Computed values

Within optB88-vdW, PbAlSiH [No. 156] is found to have a density of states at the Fermi level of 0.114 states/eV per atom.